DFT results

monoclinic Al2AsInSb2 in Cm by PET-OMat-S+D3(BJ) (machine-learned potential) => minimum optical phonon frequency ω_min at the Γ point (imaginary modes negative) 49.19 cm^-1